At the r2SCAN level, the Mg4SrGe2 (100) surface (P4_2/mnm) (terminated by a half-occupied layer of Sr, with Mg beneath) shows a direction-averaged surface stress (tensile positive) of 0.3 N/m.
According to HSE06, the WCaO4 (110) surface (I4_1/amd) (terminated by 2 O, with CaW beneath, from the bulk band edges) has a conduction band minimum below the vacuum level of 3.0 eV.
According to r²SCAN with HSE06 band edges, the point defect Vac_O in CsYSe2O8 (P-3m1) (Wyckoff position 2d (1/3, 2/3, 0.09)) (remark: further charges may be stable; The perfect crystal gains by a distortion that a defect or a carrier set off in another calculation, so it is probably unstable at 0 K, and these numbers are for the undistorted form) has a (+/2+) charge transition level above the VBM of 0.07 eV, a (+/2+) charge transition level below the CBM of 6.09 eV, a (0/+) charge transition level above the VBM of 1.05 eV and a (0/+) charge transition level below the CBM of 5.11 eV.
At the HSE06 level, the (0001) surface of BaMg5Bi4 (P-3m1) (ending in half a plane of Mg over Bi, from the bulk band edges) shows an IP of 4.2 eV.